Computed values

amorphous SiO2 with 4.1 Si-CH3 groups/nm², inhibitor layer of aniline (bound by aniline → C6H6N* + H*, opening a bond of the surface), 1.45 nm² periodic slab, molecular surface concentration 0.7 nm⁻²
functional: r²SCAN+rVV10
remark: one patch of a glass that a learned potential made; sensitive to the site; the slab may have a lower form; this layer may not form
average N-Si bond length to the surface: 1.72 Å
mean Q_Bader of a molecule's largest adsorbed fragment: -0.81 e
Δμ per cell vs. the uninhibited surface (positive for positive end outward): -0.14 e Å